First-principles data

LC-ωPBE-D3(BJ)/SMD//B3LYP-D4 predicts that the aqueous cleavage of the Si-N bond of Si(NHSiH3)(OSiH3)(OH)-NHSiH3 (a cluster model of silicon oxynitride) by water (3 further explicit waters, in pure water, associative path) (remark: this method missed its lab check) has a G(reactant complex) − G(separated reactants) at 25 °C of 16.3 kJ/mol, a relative Gibbs energy of intermediate 1 (adduct, 25 °C, separated reactants = 0) of 84.6 kJ/mol, a G<sub>rel</sub> of intermediate 2 (adduct, 25 °C, reference: reactants at infinite separation) of 27.5 kJ/mol and a Gibbs free energy of the product complex relative to the separated reactants at 25 °C of -9.8 kJ/mol. DLPNO-CCSD(T)/CBS//B3LYP-D4 plus ωB97M-V/SMD solvation gives the Si-C bond-breaking step in wet etching of low-k SiCOH (modeled by the SiF<sub>3</sub>-CH<sub>3</sub> cluster) by aqueous OH⁻ (4 further explicit waters, etchant at 1 mol/L, associative path) (remark: this method missed its lab check) a G(reactant complex) − G(separated reactants) at 25 °C of 36.7 kJ/mol, a relative Gibbs energy of intermediate 1 (adduct, 25 °C, separated reactants = 0) of -40.4 kJ/mol, a G<sub>rel</sub>(TS2) at 25 °C (Si–O bond making, isolated reactants = 0) of 5.2 kJ/mol, a G<sub>rel</sub> of intermediate 2 (adduct, 25 °C, reference: reactants at infinite separation) of 3.5 kJ/mol, a Gibbs energy of the third transition state relative to the separated reactants (Si-C breaks and H transfer, 25 °C) of 105.3 kJ/mol and a Gibbs free energy of the product complex relative to the separated reactants at 25 °C of -151.5 kJ/mol. PBE0-D3(BJ)/SMD//B3LYP-D4 predicts that the aqueous cleavage of the Hf-O bond of Hf(OH)3-OY(OH)2(H2O) (a cluster model of doped or mixed HfO2) by water (3 further explicit waters, in pure water, hydrolysis) (remark: this method missed its lab check; includes the metal's uptake of water; the metal may hold too few waters; forms with a further bridge, which can be much lower, were left out) has a G(reactant complex) − G(separated reactants) at 25 °C of -91.5 kJ/mol, a ΔG<sub>TS</sub> relative to the free reactants for Hf–O bond scission at 25 °C of -37.0 kJ/mol and a Gibbs free energy of the product complex relative to the separated reactants at 25 °C of -46.3 kJ/mol. LC-ωPBE-D3(BJ)/SMD//B3LYP-D4 gives the aqueous cleavage of the Si-N bond of Si(NH2)2F-NHSiH3 (a cluster model of silicon nitride) by water (helped by F⁻) (3 further explicit waters, etchant at 1 mol/L, associative path) (remark: this method missed its lab check) a G(reactant complex) − G(separated reactants) at 25 °C of 23.5 kJ/mol, a Gibbs energy of activation for TS1 measured from the separated reactants (Si-O formation and H transfer, 25 °C) of 65.6 kJ/mol, a relative Gibbs energy of intermediate 1 (adduct, 25 °C, separated reactants = 0) of 44.9 kJ/mol, a Gibbs energy ΔG at 25 °C of transition state 2 (2 hydrogen transfers) referenced to infinitely separated reactants of 49.2 kJ/mol, a G<sub>rel</sub> of intermediate 2 (adduct, 25 °C, reference: reactants at infinite separation) of -14.0 kJ/mol and a Gibbs energy ΔG of transition state 3 (involving 2 hydrogen transfers) at 25 °C referenced to the reactants at infinite separation of 49.7 kJ/mol. LC-ωPBE-D3(BJ)/SMD//B3LYP-D4 predicts that the aqueous cleavage of the Si-N bond of Si(NH2)F2-N(SiH3)2 (a cluster model of silicon nitride) by HF2⁻ (3 further explicit waters, etchant at 1 mol/L, associative path) (remark: this method missed its lab check) has a G(reactant complex) − G(separated reactants) at 25 °C of 31.7 kJ/mol, a Gibbs free energy of the first transition state (Si-F bond formation) relative to the separated reactants at 25 °C of 38.1 kJ/mol, a relative Gibbs energy of intermediate 1 (adduct, 25 °C, separated reactants = 0) of 3.1 kJ/mol, a Gibbs energy ΔG at 25 °C of transition state 2 (2 hydrogen transfers) referenced to infinitely separated reactants of 10.8 kJ/mol, a G<sub>rel</sub> of intermediate 2 (adduct, 25 °C, reference: reactants at infinite separation) of -30.4 kJ/mol and a free energy of the Si–O bond-forming transition state TS3 relative to the isolated reactants at 25 °C of -3.8 kJ/mol. PBE0-D3(BJ)/SMD//B3LYP-D4 predicts that Ge–Ge bond rupture on HF<sub>2</sub>⁻ attack in aqueous medium (germanium represented by the cluster Ge(GeH<sub>3</sub>)<sub>2</sub>F–GeH<sub>3</sub>) (3 further explicit waters, etchant at 1 mol/L, associative path) (remark: this method missed its lab check) has a G(reactant complex) − G(separated reactants) at 25 °C of 30.1 kJ/mol, a relative Gibbs energy of intermediate 1 (adduct, 25 °C, separated reactants = 0) of 36.6 kJ/mol, a second-intermediate free energy referenced to the free reactants (bond broken, entering group bonded to the centre, 25 °C) of 136.4 kJ/mol and a Gibbs free energy of the product complex relative to the separated reactants at 25 °C of 31.8 kJ/mol. r2SCAN-D4/SMD//B3LYP-D4 predicts that hydrolytic cleavage of the silicon–oxygen bond of the SiO<sub>2</sub> model compound Si(OH)<sub>3</sub>-OSi(OH)F<sub>2</sub> facilitated by aqueous H<sub>3</sub>PO<sub>4</sub> (3 further explicit waters, etchant at 1 mol/L, associative path) (remark: this method missed its lab check) has a G(reactant complex) − G(separated reactants) at 25 °C of -13.3 kJ/mol, a relative Gibbs energy of intermediate 1 (adduct, 25 °C, separated reactants = 0) of 32.4 kJ/mol, a G<sub>rel</sub> of intermediate 2 (adduct, 25 °C, reference: reactants at infinite separation) of 59.3 kJ/mol and a Gibbs free energy of the product complex relative to the separated reactants at 25 °C of 3.7 kJ/mol. ωB97M-V/C-PCM//B3LYP-D4 predicts that the reaction in which solvent water hydrolyzes the Ge–N bond of a Ge(OH)<sub>3</sub>-NHGe(OH)<sub>3</sub> cluster mimicking an oxidized germanium nitride surface (3 further explicit waters, in pure water, associative path) (remark: this method missed its lab check) has a G(reactant complex) − G(separated reactants) at 25 °C of 8.0 kJ/mol, a Gibbs free energy of the first transition state (Ge-O bond formation) relative to the separated reactants at 25 °C of 67.5 kJ/mol, a relative Gibbs energy of intermediate 1 (adduct, 25 °C, separated reactants = 0) of 57.2 kJ/mol, a Gibbs energy ΔG at 25 °C of transition state 2 (2 hydrogen transfers) referenced to infinitely separated reactants of 69.2 kJ/mol, a G<sub>rel</sub> of intermediate 2 (adduct, 25 °C, reference: reactants at infinite separation) of 3.9 kJ/mol and a ΔG‡ for Ge-N bond cleavage via TS3 measured from the separated reactants at 25 °C of 14.8 kJ/mol. DLPNO-CCSD(T)/CBS//B3LYP-D4 plus ωB97M-V/SMD solvation predicts that the aqueous-phase scission of the Si-O linkage by HF in the Si(OSiH<sub>3</sub>)<sub>2</sub>(CH<sub>3</sub>)-OSiH<sub>3</sub> cluster representing a low-κ SiCOH dielectric (3 further explicit waters, etchant at 1 mol/L, associative path) (remark: this method missed its lab check) has a G(reactant complex) − G(separated reactants) at 25 °C of 34.7 kJ/mol, a free energy of TS1 with respect to the isolated reactants at 25 °C (Si–F formation with 2 H transfers) of 87.1 kJ/mol, a free energy of the adduct intermediate relative to the isolated reactants at 25 °C of 77.7 kJ/mol and a Gibbs free energy of the product complex relative to the separated reactants at 25 °C of 25.9 kJ/mol. r2SCAN-D4/SMD//B3LYP-D4 predicts that Ge-O bond breaking by H2O in the water-solvated GeCl<sub>3</sub>-OGeH<sub>3</sub> cluster model of GeO<sub>2</sub> (3 further explicit waters, in pure water, associative path) (remark: this method missed its lab check) has a G(reactant complex) − G(separated reactants) at 25 °C of 26.3 kJ/mol, a relative Gibbs energy of intermediate 1 (adduct, 25 °C, separated reactants = 0) of 16.5 kJ/mol, a free energy of the hydrogen-transfer transition state TS2 with respect to the isolated reactants at 25 °C of 19.9 kJ/mol, a G<sub>rel</sub> of intermediate 2 (adduct, 25 °C, reference: reactants at infinite separation) of 16.4 kJ/mol, a Gibbs free energy change for forming the third intermediate (adduct) from the isolated reactants at 25 °C of 21.3 kJ/mol and a Gibbs free energy of the product complex relative to the separated reactants at 25 °C of 19.8 kJ/mol. ωB97M-V/SMD//B3LYP-D4 gives Ge-Si bond breaking by H2O in the water-solvated GeF<sub>3</sub>-SiH<sub>3</sub> cluster model of SiGe (3 further explicit waters, in pure water, associative path) (remark: this method missed its lab check) a G(reactant complex) − G(separated reactants) at 25 °C of 9.8 kJ/mol, a free energy of the adduct intermediate relative to the isolated reactants at 25 °C of 9.8 kJ/mol, a relative Gibbs energy of TS2 at 25 °C (Ge-Si cleavage and 2 H transfers, separated reactants set to zero) of 190.4 kJ/mol and a Gibbs free energy of the product complex relative to the separated reactants at 25 °C of -2.0 kJ/mol. ωB97M-V/C-PCM//B3LYP-D4 predicts that the aqueous oxidation of the Si-Si bond of SiF3-SiH3 (a cluster model of silicon) by peracetic acid (3 further explicit waters, etchant at 1 mol/L, multistep oxidation) (remark: this method missed its lab check) has a G(reactant complex) − G(separated reactants) at 25 °C of 31.3 kJ/mol, a Gibbs energy of activation for TS1 measured from the separated reactants (Si-O formation and H transfer, 25 °C) of 41.8 kJ/mol, a free energy of the adduct intermediate relative to the isolated reactants at 25 °C of 40.7 kJ/mol, a Gibbs free energy of TS2 (Si–O formation, Si–Si and O–O cleavage, H transfer) relative to the separated reactants at 25 °C of 63.3 kJ/mol and a Gibbs free energy of the product complex relative to the separated reactants at 25 °C of -517.3 kJ/mol.